unpassivated W(110) surface, reaction aniline → NHPh* + H* (dissociative adsorption), lateral cell area of 1.13 nm² by rev-vdW-DF2//r2SCAN+rVV10 (remark: r2SCAN+rVV10 missed its lab check on barriers) -> forward reaction barrier from the adsorbed state 0.89 eV, ETS relative to separated reactants -2.31 eV, barrier for the reverse reaction 1.00 eV
β-Si3N4(0001) slab capped with 6.0 NH2/nm² and 6.0 NH/nm², etch step (*N)2(*NH)SiF + NH3(g) → (*N)2SiF(NH2)···*NH2 (NH3 adding across the Si-N back bond (to *NH)), 1.50 nm² slab model by transition-state theory on HSE06-D3(BJ)//r2SCAN+rVV10 with a ωB97M-V cluster correction (remark: r2SCAN+rVV10 missed its lab check on barriers; a higher saddle may lie on the way) -> decadic logarithm of the barrier-crossing frequency per vacant site in s⁻¹ from the gas at 1 Torr and 25 °C -32.8, decadic logarithm of the barrier-crossing frequency per vacant site in s⁻¹ from the gas at 1 Torr and 250 °C -17.9, decadic logarithm of the barrier-crossing frequency per vacant site in s⁻¹ from the gas at 1 Torr and 600 °C -9.8, log10 of the elementary-step rate constant in s⁻¹ from the adsorbed state at T = 25 °C -28.5, log10 of the elementary-step rate constant in s⁻¹ from the adsorbed state at T = 250 °C -11.7, log10 of the elementary-step rate constant in s⁻¹ from the adsorbed state at T = 600 °C -2.8
gas-phase dissociative ionization e⁻ + AlCl2(OMe) → AlCl(OMe)⁺ + Cl + 2 e⁻ by ωB97M-V//ωB97X-D3(BJ) (remark: not checked against measurements) -> thermochemical threshold at 0 K 12.32 eV
Mo (space group Im-3m, no. 229), mixed 1/2⟨111⟩ dislocation (character angle 71°) with an Cl interstitial, b = 1/2⟨111⟩, ξ ∥ ⟨111⟩, (110) glide plane, defect repeated periodically every 8.1 Å along the line by RPBE on PBEsol geometries (remark: the same calculation in r2SCAN missed its lab check in other metals) -> dislocation binding energy Eb (Eb > 0 means attraction) 4.61 eV